Simulation summary

1. NaH6PO6 (P212121, #19): DFT-r2SCAN softest optical mode frequency at q = 0 (negative if unstable) 61.94 cm⁻¹, average ε∞ 2.163, long-wavelength refractive index n∞ averaged over polarisation directions 1.471 [experimental value: refractive index = 1.4629 (single value)]
2. 9R-ZnS: DFT-HSE06 calculated smallest valence-to-conduction band gap at the same k-point 3.363 eV [experimental value: ZnS (sphalerite, F-43m): band gap = 3.6 eV (at Γ)]
3. YZnPb (P63/mmc), -0.75% biaxial strain in the (11-20) plane: r2SCAN+rVV10+SOC cell volume per atom 23 Å³ per atom
4. TiGeSi2O8 (Pm, #6): DFT-PBEsol electron effective mass 0.99 m0
5. VNbO4 (Cmmm, #65): DFT-PBEsol average DOS within approximately ±0.2 eV of the Fermi level 0.571 states/eV per atom, spin polarization around the Fermi energy 82.63 %, largest on-site spin moment 1.486 Bohr magnetons, total energy with respect to the P-421m structure 33.26 meV/atom
6. Ni4Ag5 (I4/mmm): DFT-PBEsol total magnetic moment per atom 0.1 μB/atom
7. Nb4Al3 (I4/mmm, #139), +3% biaxial strain in the (001) plane: DFT-r2SCAN average DOS within approximately ±0.2 eV of the Fermi level 0.858 states/eV per atom, strain energy 24.51 meV/atom, direction-averaged in-plane stress σip (positive for tension) 7.461 GPa
8. YNiLi (Pmma, #51): DFT-r2SCAN calculated band gap 0.0 eV
9. BaSr2Mg3O6 (C2, #5): DFT-r2SCAN electron effective mass 0.42 m0
10. CoPt2Cu2 (P-3m1), -2.4% uniaxial strain along [0001]: OFR2 calculated band gap 0.0 eV
11. NbWCN (P3m1, #156): DFT-r2SCAN length of lattice vector a 3.056 angstrom, cell length c 10.70 angstrom, crystallographic density Dx 11.62 g/cc, mean nearest-neighbour distance 2.172 angstrom, shortest C–neighbor distance in the first coordination shell 2.092 angstrom, d_max from C to its first coordination shell 2.309 angstrom
12. rhombohedral BiFeO3 (R3c), +1.8% shear strain between [0001] and [11-20]: DFT-PBEsol electron effective mass 3.95 m0